Calculated properties

Q: What does PBE give for Ni substituting for Cu in NaCuSe in Cmme (under +0.8% of biaxial strain in the (110) plane, 1 in 8)?
A: The net spin moment of the cell is 1.074 μB and the largest spin moment on one atom is 0.672 μB.

Task: estimate the PBE+D3 result for a neutral fluorine vacancy (VF) (site 1 of 3) in a sheet of CaFCl (36-atom cell) (remark: doubtful).
Answer: net spin moment of the cell 0.110 μB and largest spin moment on one atom 0.018 μB

Task: estimate the PBE result for bismuth substituting for silicon (BiSi) in 2H-SiC (1 in 18) (remark: doubtful: the moment doesn't fit the electron count, so bands are partly filled on this k-mesh).
Answer: net spin moment of the cell 0.555 μB and largest spin moment on one atom 0.055 μB

Q: What does PBE+D3 give for a neutral Al-on-As antisite (next to 1 Al and 3 In) in InAlAs2 in R3m (32-atom cell)?
A: The net spin moment of the cell is 0.004 μB and the largest spin moment on one atom is 0.001 μB.

Task: estimate the PBE result for a neutral tungsten vacancy (VW) (site 3 of 3) in MoW3Se8 in No. 25 (24-atom cell) (remark: doubtful: the moment doesn't fit the electron count, so bands are partly filled on this k-mesh).
Answer: net spin moment of the cell 0.721 μB and largest spin moment on one atom 0.141 μB

Task: estimate the PBEsol result for zinc substituting for indium (ZnIn) (site 2 of 3) in AlInN2 in No. 156 (11.1% Zn) (remark: doubtful).
Answer: net spin moment of the cell 0.179 μB and largest spin moment on one atom 0.026 μB

Q: What does r2SCAN give for a neutral gallium vacancy (VGa) (next to 4 P) in Ga2AsP in No. 115 (32-atom cell) (remark: doubtful)?
A: The net spin moment of the cell is 0.182 μB and the largest spin moment on one atom is 0.017 μB.

Task: estimate the PBE result for a neutral nitrogen vacancy (VN) in TlTi3N in No. 221 (35-atom cell) (remark: doubtful: the moment doesn't fit the electron count, so bands are partly filled on this k-mesh).
Answer: net spin moment of the cell 1.121 μB and largest spin moment on one atom 0.038 μB

Task: estimate the revPBE result for fluorine substituting for oxygen (FO) (4-fold site) in ZnSc2GeO6 in No. 146 (16.7% F) (remark: doubtful: the moment doesn't fit the electron count, so bands are partly filled on this k-mesh).
Answer: net spin moment of the cell 0.679 μB and largest spin moment on one atom 0.159 μB

Task: estimate the MS2 result for a neutral As vacancy in InGa3P3As in P3m1 (32-atom cell) (remark: doubtful).
Answer: net spin moment of the cell 0.071 μB and largest spin moment on one atom 0.007 μB

Task: estimate the r2SCAN result for a neutral tin vacancy (VSn) (next to 4 Ge) in Sn2Ge7Si3 in No. 156 (36-atom cell) (remark: doubtful: the moment doesn't fit the electron count, so bands are partly filled on this k-mesh).
Answer: net spin moment of the cell 0.560 μB and largest spin moment on one atom 0.210 μB

Task: estimate the PBEsol result for a neutral Na-on-Cr antisite in NaCrO2 in C2/m (32-atom cell) (remark: doubtful: the moment doesn't fit the electron count, so bands are partly filled on this k-mesh).
Answer: net spin moment of the cell 2.337 μB and largest spin moment on one atom 2.591 μB

Q: What does rev-vdW-DF2 give for a neutral Ge-on-As antisite in Ge2As2Te5 in P-3m1 (36-atom cell) (remark: doubtful)?
A: The net spin moment of the cell is 0.002 μB and the largest spin moment on one atom is 0.000 μB.

Q: What does r2SCAN give for niobium substituting for tungsten (NbW) in MoWO6 in No. 99 (1 in 4) (remark: doubtful)?
A: The net spin moment of the cell is 0.111 μB and the largest spin moment on one atom is 0.009 μB.

Task: estimate the PBE+U result for phosphorus substituting for oxygen (PO) in NiK2O2 in No. 139 (under -1% of biaxial strain in the (001) plane, 1 in 10).
Answer: net spin moment of the cell 9 μB and largest spin moment on one atom 1.403 μB

Task: estimate the PBEsol result for silicon substituting for phosphorus (SiP) in zircon-type ScPO4 (1 in 6) (remark: doubtful: the moment doesn't fit the electron count, so bands are partly filled on this k-mesh).
Answer: net spin moment of the cell 0.776 μB and largest spin moment on one atom 0.101 μB

Task: estimate the HSEsol result for indium substituting for calcium (InCa) in CaF2 in No. 225 (1 in 8) (remark: doubtful).
Answer: net spin moment of the cell 1 μB and largest spin moment on one atom 0.278 μB

Task: estimate the r2SCAN+D3(BJ) result for Li8BC7 in No. 42 (close pair).
Answer: net spin moment of the cell 2 μB and largest spin moment on one atom 0.182 μB

Q: What does PBEsol give for germanium substituting for aluminum (GeAl) in AlNiF5 in No. 12 (1 in 4) (remark: doubtful: the moment doesn't fit the electron count, so bands are partly filled on this k-mesh)?
A: The net spin moment of the cell is 0.520 μB and the largest spin moment on one atom is 1.592 μB.

Task: estimate the PBE result for Au substituting for Ni in half-Heusler ScNiSb in F-43m (1 in 8) (remark: doubtful).
Answer: net spin moment of the cell 0.235 μB and largest spin moment on one atom 0.015 μB

Task: estimate the optB88-vdW result for hafnium substituting for lutetium (HfLu) (site 2 of 3) in LuLaO3 in No. 156 (11.1% Hf) (remark: doubtful).
Answer: net spin moment of the cell 0.462 μB and largest spin moment on one atom 0.086 μB

Task: estimate the PBEsol result for a neutral germanium vacancy (VGe) (site 1 of 2) in GeSi2N4 in No. 6 (28-atom cell).
Answer: net spin moment of the cell 4 μB and largest spin moment on one atom 0.681 μB

Q: What does r2SCAN give for hafnium substituting for vanadium (Hf_V) (site 2 of 2) in a sheet of MoV2O8 (1 in 6)?
A: The net spin moment of the cell is 1 μB and the largest spin moment on one atom is 0.772 μB.

Q: What does LDA give for V substituting for Hf in a sheet of HfSTe (under +2% of biaxial strain in its plane, 25% V) (remark: doubtful: the moment doesn't fit the electron count, so bands are partly filled on this k-mesh)?
A: The net spin moment of the cell is 1.25 μB and the largest spin moment on one atom is 1.636 μB.

Task: estimate the PBEsol result for titanium substituting for aluminum (TiAl) (site 1 of 2) in Al2GaInSe6 in No. 1 (16.7% Ti).
Answer: net spin moment of the cell 1 μB and largest spin moment on one atom 0.636 μB

Task: estimate the r2SCAN+D3(BJ) result for a neutral copper interstitial defect (Cu_i) in Sr2H3I in No. 164 (24-atom cell) (remark: doubtful: the moment doesn't fit the electron count, so bands are partly filled on this k-mesh).
Answer: net spin moment of the cell 0.759 μB and largest spin moment on one atom 0.075 μB

Task: estimate the revPBE result for silicon substituting for phosphorus (SiP) in MgBaLi2P2O8 in No. 147 (1 in 6).
Answer: net spin moment of the cell 1 μB and largest spin moment on one atom 0.413 μB

Q: What does PBEsol give for germanium substituting for nitrogen (GeN) (next to 4 Y) in Y2CN3Br in No. 65 (1 in 12)?
A: The net spin moment of the cell is 1 μB and the largest spin moment on one atom is 0.316 μB.

Task: estimate the PBE result for phosphorus substituting for sulfur (PS) in MoWS2Te2 in No. 187 (under -1.6% of biaxial strain in the (0001) plane (on the ordered crystal's own axes), 1 in 8) (remark: doubtful).
Answer: net spin moment of the cell 0.049 μB and largest spin moment on one atom 0.009 μB

Q: What does optB88-vdW give for a neutral niobium antisite on the germanium site (NbGe) (site 2 of 2) in ScGe2NbO8 in No. 82 (24-atom cell) (remark: doubtful)?
A: The net spin moment of the cell is 0.000 μB and the largest spin moment on one atom is 0.000 μB.

Q: What does rVV10 give for iron substituting for molybdenum (FeMo) in 2H-MoTe2 (1 in 8)?
A: The net spin moment of the cell is 2 μB and the largest spin moment on one atom is 2.133 μB.

Q: What does r2SCAN give for a neutral hafnium vacancy (VHf) in TiHfO4 in No. 12 (36-atom cell)?
A: The net spin moment of the cell is 0.000 μB and the largest spin moment on one atom is 0.413 μB.